{"formula": "Li2MgCl4", "sg": "Imma", "xc": "HSE", "calculated electronic band gap [eV]": 6.82}
{"formula": "KTmS2", "sg": "R-3m", "xc": "r2SCAN+rVV10", "remark": "4f levels left out", "calculated electronic band gap [eV]": 2.69}
{"formula": "monoclinic Na2ZrS3", "sg": "C2/m", "xc": "r²SCAN", "calculated electronic band gap [eV]": 2.15}
{"formula": "monoclinic GdCu2O4", "sg": "C2/c", "xc": "r2SCAN+U", "calculated electronic band gap [eV]": 0.72}
{"formula": "wurtzite cadmium(II) oxide", "xc": "HSE", "calculated electronic band gap [eV]": 1.10, "measured": "CdO (Fm-3m): optical gap = 2.5 eV (direct)"}
{"formula": "B4 magnesium selenide", "xc": "TASK", "calculated electronic band gap [eV]": 5.11, "measured": "MgSe (zincblende, F-43m): band gap = 4.0 eV"}
{"formula": "Tl2BaSnTe4", "sg": "I-42m", "xc": "HSE", "calculated electronic band gap [eV]": 1.05}
{"formula": "monoclinic Sr4Cu2O7", "sg": "P21/c", "xc": "DD-RSH-CAM with spin-orbit coupling", "calculated electronic band gap [eV]": 3.27}
{"formula": "MgHgCd2Se4", "sg": "I-42m", "xc": "HSEsol", "calculated electronic band gap [eV]": 1.51}
{"formula": "orthorhombic cobalt(II) niobate (CoNb2O6)", "sg": "Pbcn", "xc": "r2SCAN+U", "calculated electronic band gap [eV]": 2.88}
{"formula": "monoclinic neodymium orthotantalate (NdTaO4)", "sg": "P2/c", "xc": "HSE", "remark": "4f levels left out", "calculated electronic band gap [eV]": 5.59}
{"formula": "monoclinic SrSn3Se4", "sg": "Pm", "xc": "HSE", "calculated electronic band gap [eV]": 0.89}
{"formula": "orthorhombic C4H7AsO2S2", "sg": "Fdd2", "xc": "HSE", "calculated electronic band gap [eV]": 4.36}
{"formula": "Cu2CdSiTeSe3", "sg": "Cm", "xc": "r²SCAN", "calculated electronic band gap [eV]": 0.69}
{"formula": "rhombohedral aluminium monosulfide (AlS)", "sg": "R-3m", "xc": "HSE06+D3", "calculated electronic band gap [eV]": 1.94}
{"formula": "rhombohedral Sr4CaO5", "sg": "R-3m", "xc": "HSE", "calculated electronic band gap [eV]": 4.82}
{"formula": "monoclinic LiNdO2", "sg": "P21/c", "xc": "HSE", "remark": "4f levels left out", "calculated electronic band gap [eV]": 5.05}
{"formula": "monoclinic Ti3SnO8", "sg": "P2", "xc": "G0W0 with spin-orbit coupling", "calculated electronic band gap [eV]": 4.16}
{"formula": "K2GeTe4", "sg": "P21/c", "xc": "r²SCAN", "calculated electronic band gap [eV]": 1.34}
{"formula": "rhombohedral Al2AsP", "sg": "R3m", "xc": "HSE", "calculated electronic band gap [eV]": 2.05}
{"formula": "tetragonal Ga2SbSe4", "sg": "P4/nnc", "xc": "DD-RSH-CAM with spin-orbit coupling", "calculated electronic band gap [eV]": 2.54}
{"formula": "GeSi7O16", "sg": "P3121", "xc": "DD-RSH-CAM with spin-orbit coupling", "calculated electronic band gap [eV]": 10.38}
{"formula": "tetragonal ZrZn2In", "sg": "P4/mmm", "xc": "r²SCAN", "calculated electronic band gap [eV]": 0.00}
{"formula": "orthorhombic silicon monotelluride (SiTe)", "sg": "Cmc21", "xc": "HSE", "calculated electronic band gap [eV]": 0.99, "measured": "SiTe (amorphous): optical gap = 1.24 eV (mobility edge to mobility edge transition, pump-probe reflectivity)"}
{"formula": "Cr8O21", "sg": "P1", "xc": "HSE", "calculated electronic band gap [eV]": 2.53}
{"formula": "orthorhombic BaCaMgSb2", "sg": "Cmc21", "xc": "r2SCAN+rVV10", "calculated electronic band gap [eV]": 0.58}
{"formula": "tetragonal Ag2BeSnSe4", "sg": "I-42m", "xc": "HSE", "calculated electronic band gap [eV]": 0.73}
{"formula": "chalcopyrite copper indium ditelluride", "xc": "HSEsol", "calculated electronic band gap [eV]": 1.05, "measured": "band gap = 0.96 eV (chalcopyrite, 300 K)"}
{"formula": "orthorhombic Dy2CuS", "sg": "Cmcm", "xc": "r²SCAN", "remark": "4f levels left out", "calculated electronic band gap [eV]": 0.00}
{"formula": "tetragonal AgCd2AlS4", "sg": "I-42m", "xc": "HSE", "calculated electronic band gap [eV]": 2.46}
{"formula": "tetragonal GeSi3", "sg": "P-4m2", "xc": "HSE", "calculated electronic band gap [eV]": 0.92}
{"formula": "tetragonal BeCdSi2P4", "sg": "I-4", "xc": "HSE", "calculated electronic band gap [eV]": 2.04}